Calculated properties

RbBrI<sub>6</sub> (R-3m, no. 166) by DFT-LDA (remark: without LO-TO splitting) -> ω<sub>max</sub>(Γ) 192 cm^-1
Y2Se3 (P-3m1), +2.25% shear strain between [1-100] and [0001] by QSGW -> calculated minimum direct energy gap 2.589 eV, median optical transition energy 5.579 eV
SnSi8C (R3m) by r2SCAN meta-GGA -> average volume per atom 19.4 Å3/atom
Ag<sub>2</sub>NiSnS<sub>4</sub> (I-4, no. 82) by DFT-LDA -> mean density of states in a window of roughly ±0.4 eV centred on E<sub>F</sub> 0.651 states/eV per atom, maximum local spin moment 0.287 μ_B
HfZrSbAs (P6<sub>3</sub>mc, no. 186) by HSE06 hybrid DFT -> mean density of states in a window of roughly ±0.4 eV centred on E<sub>F</sub> 0.230 states/eV per atom
CoCuO4 (I41md) by r2SCAN meta-GGA -> calculated electronic band gap 0.00 eV
Mo<sub>3</sub>Co<sub>2</sub>Cu<sub>3</sub> (R32, no. 155), cell parameters taken from Mo<sub>3</sub>Ir<sub>2</sub>Cu<sub>3</sub> by vdW-DF2 -> mean density of states in a window of roughly ±0.2 eV centred on E<sub>F</sub> 0.855 states/eV per atom, spin polarization near the Fermi level -4.42 %, maximum local spin moment 0.653 μ_B
Sr<sub>2</sub>Ca<sub>3</sub>Pt<sub>2</sub> (C2/m, no. 12) by r2SCAN meta-GGA -> mean density of states in a window of roughly ±0.2 eV centred on E<sub>F</sub> 0.407 states/eV per atom, G<sub>VRH</sub> 15.36 GPa, polycrystalline Young's modulus (Hill) 39.35 GPa, ν<sub>VRH</sub> 0.281, polycrystalline longitudinal elastic wave velocity v<sub>l</sub> 3.120 km/s, isotropic aggregate V<sub>S</sub> 1.721 km/s
SrGeTe<sub>2</sub> (P4/mmm, no. 123), cell parameters taken from CaGeTe<sub>2</sub> by TASK -> reciprocal of the direction-averaged inverse hole effective mass 0.076 m0
Sr2CoH5 (I4mm), on the lattice of Sr2IrH5 by r2SCAN meta-GGA -> average nearest-neighbour interatomic distance 1.857 angstrom, Co-site bond length averaged over the 5 nearest neighbours 1.588 angstrom
Pb<sub>2</sub>CrWO<sub>6</sub> (Fm-3m, no. 225), +0.8% [110] uniaxial strain by CHGNet 0.3.0 (machine-learned potential) -> E(ε) − E(0) -3.316 meV/atom, uniaxial stress σ (positive in tension) -0.977 GPa
PdCu<sub>2</sub>Zn<sub>2</sub> (R-3m, no. 166) by r2SCAN meta-GGA -> mean density of states in a window of roughly ±0.2 eV centred on E<sub>F</sub> 0.227 states/eV per atom
ZnAt<sub>2</sub> (I-42d, no. 122) by optB86b-vdW -> calculated electronic band gap 1.87 eV
K<sub>2</sub>SF<sub>2</sub>Cl<sub>4</sub> (I4/mmm, no. 139) by HSE06 hybrid DFT -> m<sub>e</sub>* 0.82 m0
Ag<sub>3</sub>Mn<sub>3</sub>VS<sub>8</sub> (R-3m, no. 166), cell parameters taken from Ag<sub>3</sub>Mn<sub>3</sub>VSe<sub>8</sub> by DFT-LDA -> calculated electronic band gap 0.00 eV
Ag<sub>4</sub>C<sub>4</sub>N<sub>4</sub>Te<sub>3</sub>S (Pm, no. 6) by HSE06 hybrid DFT -> calculated minimum direct energy gap 2.631 eV, median optical transition energy 6.367 eV